Relaxed structures from a DFT study of Si on Ga's site next to interstitial H in GaP (F-43m)

They can include metastable forms, forms that only their symmetry keeps from distorting, and reference structures, such as a clean host or a free molecule. Many lattices were held, and may come from another functional. Learned potentials proposed many of the starting structures, and made any amorphous part.

A supercell with the defect (107 Ga, 1 H, 108 P and 1 Si atoms), relaxed in r2SCAN:
217
Lattice="0 0 16.3558 0 16.3559 0 -16.3559 0 0" pbc="T T T"
Ga -10.902 0 0
Ga -5.455 -0.001 0.001
Ga -8.177 2.726 -0.001
Ga -5.431 5.431 -0.001
Ga -10.904 5.452 0
Ga 0.001 5.455 0.001
Ga -13.629 8.179 -0.001
Ga -8.169 8.169 -0.001
Ga -2.726 8.177 -0.001
Ga -10.9 10.9 -0.002
Ga -5.452 10.904 0
Ga -0.001 10.901 -0.001
Ga -8.179 13.629 -0.001
Si -16.062 16.062 0.294
H -15.172 15.172 1.184
P -14.991 1.417 1.365
P -9.541 1.365 1.362
P -4.099 1.378 1.354
P -12.267 4.087 1.365
P -6.817 4.092 1.362
P -1.378 4.099 1.354
P -14.992 6.817 1.363
P -9.542 6.816 1.363
P -4.092 6.817 1.362
P -12.268 9.543 1.362
P -6.816 9.542 1.363
P -1.365 9.541 1.362
P -15.002 12.271 1.354
P -9.543 12.268 1.362
P -4.087 12.267 1.365
P -12.271 15.002 1.354
P -6.817 14.992 1.363
P -1.417 14.991 1.365
Ga -13.635 0.013 2.72
Ga -8.179 0.001 2.726
Ga -2.758 0.031 2.729
Ga -10.902 2.724 2.73
Ga -5.457 2.733 2.725
Ga -0.031 2.758 2.729
Ga -13.63 5.454 2.726
Ga -8.178 5.454 2.726
Ga -2.733 5.457 2.725
Ga -10.905 8.18 2.726
Ga -5.454 8.178 2.726
Ga -0.001 8.179 2.726
Ga -13.636 10.909 2.719
Ga -8.18 10.905 2.725
Ga -2.724 10.902 2.73
Ga -10.909 13.636 2.719
Ga -5.454 13.63 2.726
Ga -0.013 13.635 2.72
P -12.261 1.365 4.095
P -6.814 1.363 4.088
P -1.366 1.366 4.089
P -14.991 4.087 4.089
P -9.538 4.089 4.09
P -4.092 4.092 4.089
P -12.266 6.814 4.089
P -6.816 6.815 4.091
P -1.363 6.814 4.088
P -14.994 9.543 4.088
P -9.543 9.543 4.089
P -4.09 9.538 4.09
P -12.273 12.273 4.083
P -6.815 12.266 4.089
P -1.365 12.261 4.095
P -15.002 15.002 4.085
P -9.543 14.994 4.087
P -4.087 14.991 4.089
Ga -10.908 10.908 5.448
Ga -13.637 13.636 5.446
Ga -10.9 0.001 5.456
Ga -5.452 0 5.452
Ga 0 0 5.454
Ga -13.626 2.725 5.454
Ga -8.176 2.725 5.454
Ga -2.729 2.729 5.454
Ga -10.903 5.452 5.453
Ga -5.452 5.453 5.455
Ga 0 5.452 5.452
Ga -13.63 8.18 5.451
Ga -8.179 8.179 5.452
Ga -2.725 8.176 5.454
Ga -5.452 10.903 5.453
Ga -0.001 10.9 5.456
Ga -8.18 13.63 5.45
Ga -2.724 13.626 5.454
P -14.994 1.365 6.815
P -9.534 1.362 6.821
P -4.089 1.363 6.815
P -12.266 4.09 6.817
P -6.812 4.087 6.819
P -1.363 4.089 6.815
P -14.993 6.816 6.814
P -9.54 6.815 6.816
P -4.087 6.812 6.819
P -12.267 9.543 6.813
P -6.815 9.54 6.816
P -1.362 9.534 6.821
P -14.994 12.268 6.812
P -9.543 12.267 6.813
P -4.09 12.266 6.817
P -12.268 14.993 6.812
P -6.816 14.993 6.814
P -1.365 14.994 6.815
Ga -13.63 0.001 8.176
Ga -8.169 0.001 8.186
Ga -2.726 0.001 8.179
Ga -10.902 2.725 8.18
Ga -5.448 2.725 8.184
Ga -0.001 2.726 8.179
Ga -2.725 5.448 8.184
Ga -13.63 5.454 8.178
Ga -8.176 5.451 8.179
Ga -10.904 8.179 8.177
Ga -5.451 8.176 8.179
Ga -0.001 8.169 8.186
Ga -13.63 10.905 8.176
Ga -8.179 10.904 8.177
Ga -2.725 10.902 8.18
Ga -10.905 13.63 8.176
Ga -5.454 13.63 8.178
Ga -0.001 13.63 8.176
P -12.268 1.363 9.542
P -1.364 1.363 9.541
P -14.994 4.092 9.539
P -9.537 4.087 9.543
P -12.265 6.816 9.54
P -6.812 6.812 9.543
P -14.993 9.542 9.54
P -9.54 9.54 9.541
P -4.087 9.537 9.543
P -12.266 12.266 9.541
P -6.816 12.265 9.54
P -1.363 12.268 9.541
P -14.992 14.992 9.538
P -9.542 14.993 9.54
P -4.092 14.994 9.539
P -6.801 1.359 9.555
P -4.083 4.083 9.55
P -1.359 6.801 9.555
Ga -10.904 0 10.904
Ga -5.431 0.001 10.925
Ga 0.001 -0.001 10.901
Ga -13.631 2.733 10.899
Ga -8.172 2.725 10.907
Ga -2.72 2.72 10.919
Ga -5.449 5.449 10.907
Ga -0.001 5.431 10.925
Ga -10.901 5.453 10.903
Ga -13.63 8.178 10.902
Ga -8.176 8.176 10.904
Ga -2.725 8.172 10.907
Ga -10.903 10.903 10.904
Ga -5.453 10.901 10.903
Ga 0 10.904 10.904
Ga -13.63 13.63 10.902
Ga -8.178 13.63 10.902
Ga -2.733 13.631 10.899
P -15.002 1.378 12.257
P -9.541 1.363 12.266
P -4.055 1.351 12.301
P -12.266 4.092 12.264
P -6.806 4.083 12.273
P -1.351 4.055 12.301
P -14.994 6.817 12.264
P -9.537 6.812 12.269
P -4.083 6.806 12.273
P -12.266 9.538 12.266
P -6.812 9.537 12.269
P -1.363 9.541 12.266
P -14.991 12.267 12.268
P -9.538 12.266 12.266
P -4.092 12.266 12.264
P -12.267 14.991 12.268
P -6.817 14.994 12.264
P -1.378 15.002 12.257
Ga -13.626 0.031 13.598
Ga -8.177 0.001 13.63
Ga -10.902 2.729 13.626
Ga -5.437 2.72 13.635
Ga -8.172 5.448 13.631
Ga -2.72 5.437 13.635
Ga -13.63 5.457 13.623
Ga -10.902 8.176 13.631
Ga -5.448 8.172 13.631
Ga -0.001 8.177 13.629
Ga -13.626 10.902 13.631
Ga -8.176 10.902 13.631
Ga -2.729 10.902 13.626
Ga -10.902 13.626 13.631
Ga -5.457 13.63 13.623
Ga -0.031 13.626 13.598
Ga -2.662 0.017 13.694
Ga -0.017 2.662 13.694
P -14.991 14.991 14.939
P -12.266 1.366 14.989
P -6.814 1.363 14.992
P -15.001 4.099 14.978
P -9.54 4.089 14.992
P -4.055 4.055 15.005
P -12.268 6.814 14.992
P -6.801 6.801 14.996
P -1.364 6.814 14.992
P -14.994 9.541 14.99
P -9.534 9.534 14.994
P -4.089 9.54 14.992
P -12.261 12.261 14.991
P -6.814 12.268 14.993
P -1.366 12.266 14.989
P -9.541 14.994 14.991
P -4.099 15.001 14.978
P -1.211 1.211 15.145
Ga -2.662 2.662 16.339
Ga -13.626 2.758 16.325
Ga -13.636 13.635 16.343
Ga -2.758 13.626 16.325
